Compound  Symmetry  Theory  Remark  B_0 [GPa]
MnFe4PtNi4  P4mm  PBEsol  -  202
intermetallic TaW2Mo  F-43m  EAM (force field)  -  262
intermetallic CaYAgAl  F-43m  PBEsol  -  57
magnesium cadmium zinc sulfide MgCdZn4S6  Cm  MACE-MPA-0 (machine-learned potential)  -  65
FeIrCo4  Pmmm  SevenNet-l3i5 (machine-learned potential)  not the ground state  186
strontium indium aluminum sulfide SrInAlS4  P4/nbm  PBEsol  -  37
intermetallic WPt9In2  P4/mmm  PBEsol  -  245
Rh2CoCu2Al5  Amm2  MACE-MPA-0 (machine-learned potential)  -  169
hafnium tantalum tungsten carbide Hf3Ta3W2C8  P2/m  MACE-MPA-0 (machine-learned potential)  -  343
tungsten manganese silicide WMn2Si  Fm-3m  PET-OMat-S (machine-learned potential)  -  272
Li4Nb4SO7  Cm  MACE-MPA-0+D3(BJ) (machine-learned potential)  -  152
K2SnSeTe  P21/m  PET-OMAD-S (machine-learned potential)  -  15
Mg4RhNi  P4/mmm  PBEsol  -  66
InGaF6  R-3  PET-MAD-S 1.6 (machine-learned potential)  -  33
CaNiSi3  I4mm  PET-OMat-S (machine-learned potential)  -  94
MgCd3Te3Se  R3m  PBEsol  -  42
ZnGa2SnN4  Pmm2  GAM  -  128
intermetallic ReWCr10  P-1  r2SCAN  -  289
Y5P4S  I4/m  PBEsol  -  95
YScAgCu  F-43m  PBEsol  -  85
Zr2Pd3NiAl2  P3m1  PBEsol  -  161
barium cobalt boride BaCo2B2  I4/mmm  MACE-MPA-0 (machine-learned potential)  -  77
titanium vanadium carbide Ti2V2C3  C2/m  PBEsol  -  217
Ba4Mg4SiGe3  Pm  MACE-MPA-0 (machine-learned potential)  -  34
intermetallic Sc2RhPd  P4/mmm  MACE-MPA-0 (machine-learned potential)  -  117
Sc6As2PSb2Bi  C2/m  PET-MAD-S 1.6 (machine-learned potential)  -  78
RuRh2Pt  I4/mmm  PBEsol  -  309
intermetallic Ni3InAl2  P4/mmm  PET-OMat-S (machine-learned potential)  -  138
ZrTa4Nb3N8  P3m1  PBEsol  -  341
Ba2Sr6Au  Fm-3m  PBEsol  -  14
BaSr2Ag3O6  C2/m  r2SCAN  -  101
Nb3CoBi  P21/m  r2SCAN  -  140